First-principles data

Formula, Symmetry, Case, Theory, Result
RuWVTa, P4mm, -3% uniaxial strain along [110], PBEsol, softest optical mode frequency at q = 0 (negative if unstable) 112.4 cm^-1
InGeTe2, R-3m, +3% biaxial strain in the (0001) plane, PBEsol, softest optical mode frequency at q = 0 (negative if unstable) 49.56 cm^-1; phonon resistivity ρ_ph perpendicular to c at room temperature 43.67 μΩ-cm; ρ_ph(300 K) along c 35.93 μΩ-cm; electron-phonon coupling parameter 0.928; electron mean free path λ (300 K) 3.953 nm